Computed values

the dissociation of Ta(NH3)F2* into Ta(NH3)F* and F* on N-terminated ε-TaN(10-11) was studied in rev-vdW-DF2, where its breaking Ta-F bond distance at the TS equals 2.69 Å, its magnitude of the imaginary frequency at the transition state in the rigid-slab approximation equals 96 cm^-1, its net Bader charge of the adsorbate at the transition state equals 0.33 e and its ZPE(TS) − ZPE(reactant state) equals -0.02 eV.
Within GGA-PBEsol, wurtzite GaN with Ca on 8.33% of the cation sites and Hf on 8.33% of the cation sites ((0001) film at -2% biaxial strain, one quasi-random Ga40Ca4Hf4N48 cell) (remark: not checked against measurements) is found to have a low-frequency dielectric constant for E ⊥ c, clamped cell of 10.49 and a c-axis static dielectric constant, strain-clamped of 12.59.
Within transition-state theory on optB88-vdW//r2SCAN+rVV10, dimethylbis(methylcyclopentadienyl)hafnium adsorbed on a full inhibitor layer of bis(dimethylamino)dimethylsilane (bound by SiMe2(NMe2)2 + H* → SiC4H12N* + C2H7N; 2.1 per nm²) on a-SiO2 with a surface OH coverage of 4.1 per nm² (1.45 nm² supercell, gas pressure 10 Pa) (remark: not checked against measurements; one patch of a glass that a learned potential made; the slab has a lower form; with estimated vibrations) is found to have a log10 of the equilibrium fractional coverage by the intact molecule at 250 °C, ignoring reactions of -3.7.
An O atom (bonded to 4 Zn; 3.61 Å from the defect) at interstitial H (charge +1; as a hydroxyl; nearest metals Zn at 2.5 Å, Zn at 2.5 Å, Zn at 2.6 Å, Zn at 2.6 Å and Zn at 2.6 Å) in amorphous In-Zn-O with In:Zn = 1:3 was studied in LAK on r2SCAN geometries (remark: such values missed their lab check; a learned potential made the glass; includes a lasting rearrangement of the glass), where its NQCC C_Q for ¹⁷O equals -2.07 MHz.
Within ωB97M-V//r2SCAN+rVV10, the reaction Al(CH3)2* + F* + CH4(g) → Al(CH3)3* + HF(g) at the added Al atom (originally bonded to 5 F) on α-AlF3(01-12) with one extra AlF3 formula unit (cell area 1.92 nm²) (remark: not checked against measurements; a state may be metastable) is found to have a reaction energy ΔE for taking up the ligand of 2.95 eV.
Within r2SCAN+rVV10, B substituting for Si at the coincidence interface of Si-terminated CoSi2(111) with two sheets of graphene (most stable site, one solute atom per 1.10 nm², matched at 3:7 surface cells, rotated by 10.9°, graphene strained by 0.1% and 0.1%) (remark: an idealized interface, with no sites tried inside the graphene) is found to have a smallest B-Co spacing around the B solute of 1.99 Å, a smallest B-Si spacing around the B solute of 2.26 Å, a B solute charge from Bader analysis of -0.33 e and an atomic volume of the B solute (Voronoi) of 10.4 Å³.
one Ni atom on free-standing monolayer 1H-MoS2 with one S vacancy in the upper face (at the transition state for passing through) was studied in r2SCAN+rVV10, where its height above the mid-plane of the sheet equals -0.07 Å, its atoms-in-molecules (AIM) charge on Ni equals 0.14 e, its local magnetic moment on the Ni atom from Hirshfeld partitioning equals 0.00 μB, its net magnetic moment (spin) equals 0 μB, its minimum Ni–Mo separation equals 2.19 Å and its minimum Ni–S separation equals 2.27 Å.
Within r2SCAN ΔSCF on HSE06 geometries, an In atom (bonded to 4 O at 2.08 to 2.12 Å; 4.0 Å from the defect's centre; 0.8 Å into the amorphous Al2O3 from the interface) at an O vacancy with added H (charge +3; 2.2 Å into the amorphous In3GaZn2O8 from the interface) in a stack of all-amorphous Al2O3-on-In3GaZn2O8 stack (remark: atoms' shifts narrowly missed their lab check; one small model of the interface; includes a wider rearrangement of the stack; atoms move off their sites; the passivant doesn't stay bonded at the defect; a final state kept from drawing electrons into an empty level) is found to have a XPS binding-energy shift of In 3d from the same atom's defect-free value of 1.21 eV.